Calculations on tetragonal Li$_2$MnInO$_4$ (P4/mmm, No. 123) with r2SCAN yield a formation energy of -2.0 eV per atom.